When V on Cu's site in La3CuSiS7 in P63 is calculated with r²SCAN with HSE06 band edges (remark: further charges may be stable), the no. of unpaired e⁻ (charge +3) is 1, the no. of unpaired e⁻ (charge +2) is 2 and the no. of unpaired e⁻ (charge +1) is 3. We ran r²SCAN+rVV10 with HSE06 band edges on Ba_K in K2GeAs2 in Ibam (in the growth limit that most favours this defect) and found that its defect formation energy at the valence band maximum (q = +1) is -0.20 eV and its defect formation energy at the valence band maximum (q = 0) is 1.22 eV. When V_Se in CaMgSe2 in R-3m is calculated with DD-RSH-CAM (remark: further charges may be stable), the (2+/+) defect level above the top of the valence band is 2.07 eV, the (2+/+) defect level below the bottom of the conduction band is 1.85 eV, the (+/0) defect level above the top of the valence band is 2.71 eV and the (+/0) defect level below the bottom of the conduction band is 1.22 eV. We ran HSE06 hybrid DFT on the C_O–Sn_In pair in c-In2O3 and found that its Eb for n-type limit, EF = Ec (positive means attraction) is 0.34 eV and its Eb for neutral pair from neutral constituents (positive means attraction) is 0.34 eV.